With HSE06-D3(BJ)//r2SCAN+rVV10 with a ωB97M-V cluster correction, we obtain for the reaction O-B(OiPr)2* + H2O → O-B(OH)(OiPr)* + iPrOH (co-reactant's ligand exchange; following O-H* + B(OiPr)3 → O-B(OiPr)2* + iPrOH; the grafted B is bonded to one O of the surface) on (101) face of α-cristobalite (SiO2) bearing 4.9 single silanols (≡Si–OH) per square nanometre (computational cell spanning 1.63 nm^2) (remark: r2SCAN+rVV10 missed its lab check on barriers) a transition-state energy above the adsorbed reactants of 0.87 eV, an ETS relative to the separated reactants of 0.27 eV, a backward activation energy from the adsorbed product complex of 0.61 eV and a largest energy rise from any state to any later state along the reaction coordinate, including product desorption of 1.15 eV.
Calculations on the etch step (*Ge)GeCl3 + H(g) → *Ge• + GeHCl3(g) (H• breaking the last Ge-Ge back bond) on mono-H-terminated Ge(111), one H per top-layer Ge (in-plane supercell area: 1.25 nm2) with RPBE//r2SCAN+rVV10 (remark: r2SCAN+rVV10 missed its lab check on barriers; its electronic state is in doubt; semilocal DFT tends to lower or remove radicals' barriers) yield a ΔE‡ relative to the adsorbed state of 0.29 eV, a TS energy relative to separated reactants of 0.36 eV, a backward barrier from the adsorbed product state of 1.84 eV and a maximum energy climb along the path through desorption, from any state to a later one of 0.36 eV.